First-principles data

| Formula | Symmetry | Method | Remark | Volume per atom [Å³/atom] |
|---|---|---|---|---|
| Al3Mn2Si2 | Cm, monoclinic | PBEsol | - | 13 |
| BaCrCuS2Te | P21/m, monoclinic | PBEsol | - | 22 |
| AuNi8PdSn2 | P-1, triclinic | r²SCAN | - | 13 |
| AlAs6Ga4In | P3, trigonal | PBEsol | - | 24 |
| Au2BaMgZn | C2, monoclinic | SevenNet-l3i5 (machine-learned potential) | - | 25 |
| AlPbPt6 | P4/mmm, tetragonal | r²SCAN | - | 16 |
| ordered Cd0.5Hg0.5S0.25Se0.75 | Amm2, orthorhombic | r²SCAN | - | 28 |
| As2Ca | P21/m, monoclinic | r²SCAN | - | 23 |
| AlMg3O8ScSi | Cm, monoclinic | rigid-ion Morse (force field) | - | 11 |
| Ba2S4V | P21/m, monoclinic | r²SCAN | - | 28 |
| AgAlCuS4Tl | I-4, tetragonal | PBEsol | - | 21 |
| Fe2Mn2Ni2Pd | Imm2, orthorhombic | MACE-MPA-0 (machine-learned potential) | - | 12 |
| Ga3Ge2La3Mn | P-62m, hexagonal | PBEsol | not the ground state | 22 |
| Pt2SnY2 | P4/mbm, tetragonal | r²SCAN+SOC | - | 22 |
| ordered KI0.75Cl0.25 | Pm-3m, cubic | LAK | - | 41 |
| GaMgY3Zn | Cm, monoclinic | r²SCAN+SOC | - | 24 |